Crystal  Symmetry  Theory  Remark  Result
MnPt3Ga  No. 15  r2SCAN meta-GGA  -  mean Mn Bader volume 9.7 Å³; mean Pt Bader volume 18.0 Å³; mean Ga Bader volume 10.7 Å³
NaBS2O8  No. 13  r2SCAN meta-GGA  -  effective electron mass at 6° to the ab-plane normal 0.58 mₑ; electron m* (∥ b) 0.60 mₑ; electron mass 6° off the a-axis 0.62 mₑ
Ca3Er2UN6  C2/m  r2SCAN meta-GGA  -  EFG Vzz (U) 18.0 ×10²¹ V/m²; ηQ(U) 0.06
ZrCu3Zn9  No. 12  r2SCAN meta-GGA  metallic, and in good metals electrons carry most of the heat  bulk/shear modulus ratio 1.94; compressional wave velocity 5.03 km s⁻¹; speed of sound (transverse waves) 2.78 km s⁻¹; average acoustic velocity 3.10 km s⁻¹; ΘD 384 K; κph,min 1.0 W/m-K
Li4SrBr6  Cmcm  r2SCAN meta-GGA  -  enthalpy of formation -1.91 eV/atom
TiMn2Ga4  I4/mmm  r²SCAN + spin-orbit coupling  -  spin magnetization μ₀M 0.56 T
Mo2Ir3Zn  No. 123  r2SCAN meta-GGA  -  enthalpy of formation -0.32 eV/atom
K7SrBi2B15O30  No. 155  r²SCAN shifted to the HSE06 gap  -  absorption threshold for vertical transitions at α = 1 μm⁻¹ 5.36 eV; calculated onset energy in excess of the band gap Eg 0.58 eV; absorption threshold for vertical transitions at α = 10 μm⁻¹ 5.43 eV; α at 589 nm (direct transitions only) 0.00 per μm; ideal PCE at 0.5 μm absorber thickness (direct transitions only) 0.0 %
SrPb2SnCl8  No. 47  r²SCAN + spin-orbit coupling  -  spin-orbit-induced spin splitting in the valence band 0.00 meV; valence-band spin-splitting coefficient α 0.00 eV Å; energy separation of the spin-split conduction bands 0.00 meV; CB spin-splitting coefficient α 0.00 eV Å
Ba2Ni3  P-3m1  r²SCAN+rVV10  -  EFG Vzz (Ba) -10.5 ×10²¹ V/m²; ηQ(Ba) 0.00; magnitude of CQ(Ba) 60.1 MHz; highest ν_NQR(Ba) 30.1 MHz
Ni8Bi8SI  P4  r2SCAN meta-GGA  -  EFG Vzz (S) -3.10 ×10²¹ V/m²; ηQ(S) 0.00; magnitude of CQ(S) 5.21 MHz; highest ν_NQR(S) 2.60 MHz; EFG Vzz (I) -22.6 ×10²¹ V/m²; ηQ(I) 0.00
NiAuSn2  No. 59  r2SCAN meta-GGA  -  (ρλ)_max (worst transport axis) 15.0 ×10⁻¹⁶ Ω m²
IrIn5  No. 51  r2SCAN meta-GGA  -  density of states at the Fermi level with spin-orbit coupling 0.33 per eV per atom
RuSbAs  No. 14  r2SCAN meta-GGA  -  hole effective mass at 2° from the normal to the ab plane 0.48 mₑ; b-axis hole effective mass 0.62 mₑ; hole eff. mass (2° from a) 1.3 mₑ
CaLa2ZrO6  No. 148  r²SCAN shifted to the HSE06 gap  -  static index of refraction (electronic only) 1.99; electronic dielectric constant 3.98; n at 589 nm 2.03; Δn(λ → ∞) 0.053; birefringence value (Δn) at λ = 589 nm 0.056; Abbe number (νd) 40
BaAgFeF7  No. 9  r²SCAN+U  -  net magnetization 0.00 μB per atom
Y2NiIr3P4  No. 115  r2SCAN meta-GGA  -  4d-projected local density of states at the Fermi level per eV per yttrium atom 0.48; 3d-projected local density of states at the Fermi level per eV per nickel atom 0.69; 5d-projected local density of states at the Fermi level per eV per iridium atom 0.38; 3p-projected local density of states at the Fermi level per eV per phosphorus atom 0.22
RuRh2Pt  No. 123  r2SCAN meta-GGA  -  real part of the relative permittivity at 633 nm -33; imaginary dielectric function ε2(633 nm) 33
Ba20Ru11IrO48  Pm  r2SCAN meta-GGA  -  mean Ba Bader volume 23.8 Å³; mean Ru Bader volume 9.9 Å³; mean Ir Bader volume 11.7 Å³; mean O Bader volume 13.9 Å³
Rb3La2BiSe6  No. 12  r²SCAN+rVV10  -  energy above the hull (EAH) 2 meV per atom; cohesive energy 4.17 eV/atom; mass per unit volume 5.11 g/cm^3; heat of formation with spin-orbit effects included -1.669 eV/atom
LiPrGe2  Pnma  r2SCAN meta-GGA  -  reflectance at 450 nm 46 %; reflectance at 550 nm 45 %; reflectance at 633 nm 45 %; reflectance at 650 nm 45 %
ScPd6In5  No. 65  r2SCAN meta-GGA  -  ratio of absorption cross-section to particle volume for a small sphere suspended in water at wavelengths of 400 to 700 nm 23 μm²/μm³; ratio of absorption cross-section to particle volume for a small sphere suspended in water at wavelengths of 700 to 1350 nm 6.3 μm²/μm³
NiTi2S4  No. 8  r2SCAN meta-GGA  -  mean Ni Bader volume 11.6 Å³; mean Ti Bader volume 9.0 Å³; mean S Bader volume 22.5 Å³
AgBiSn2Se4  No. 10  r²SCAN+rVV10  -  interband imaginary permittivity ε″ at 3 eV 19; interband imaginary permittivity ε″ at 5 eV 4.7
Pd5Pt3  No. 166  r2SCAN meta-GGA  -  interband imaginary permittivity ε″ at 0.5 eV 112; interband imaginary permittivity ε″ at 0.75 eV 63; interband imaginary permittivity ε″ at 1 eV 48; interband imaginary permittivity ε″ at 1.25 eV 38; interband imaginary permittivity ε″ at 1.5 eV 28; interband imaginary permittivity ε″ at 2 eV 18
LaIrAuSn2  No. 129  r2SCAN meta-GGA  -  per-atom electron population of the occupied La(5d) states 2.1; mean energy of the filled lanthanum 5d states measured from the Fermi level -2.32 eV; per-atom electron population of the occupied La(4f) states 0.2; mean energy of the filled lanthanum 4f states measured from the Fermi level -1.64 eV; per-atom electron population of the occupied Ir(5d) states 8.2; mean energy of the filled iridium 5d states measured from the Fermi level -2.52 eV
LaPtP  No. 194  r2SCAN meta-GGA  -  EFG Vzz (P) -5.54 ×10²¹ V/m²; ηQ(P) 0.00
Zr5Pb3S  No. 193  r2SCAN meta-GGA  -  density of states at the Fermi level with spin-orbit coupling 0.43 per eV per atom
Mg6Sn2Ge  Immm  r2SCAN meta-GGA  -  EFG Vzz (Sn) -1.69 ×10²¹ V/m²; ηQ(Sn) 0.16; EFG Vzz (Ge) 2.17 ×10²¹ V/m²; ηQ(Ge) 0.12; magnitude of CQ(Ge) 10.3 MHz; highest ν_NQR(Ge) 1.71 MHz
LaCu2Au10  Fmmm  r2SCAN meta-GGA  -  interband imaginary permittivity ε″ at 3 eV 9.3; interband imaginary permittivity ε″ at 5 eV 5.3
MnCo3Ga4  No. 123  r2SCAN meta-GGA  -  log-log slope of magnetic moment versus volume 1.86; incompressibility K 146 GPa
CrZrVO6  No. 102  r²SCAN+U  -  calculated energy gap 0.91 eV